r²SCAN gives trigonal NaPtO6I (space group P312) an effective mass of electrons of 1.74 mₑ.

MS0 predicts that BiScOS2 (space group P4/nmm) has an effective mass of electrons of 0.51 mₑ.

vdW-DF-cx predicts that Al5AgSeS7 (space group R3m) has an effective mass of electrons of 0.25 mₑ.

r²SCAN predicts that monoclinic ordered In0.25Al0.75P0.5Sb0.25As0.25 (space group Cm) (-1% (100) biaxial strain) (remark: doubtful) has an effective mass of electrons of 0.36 mₑ.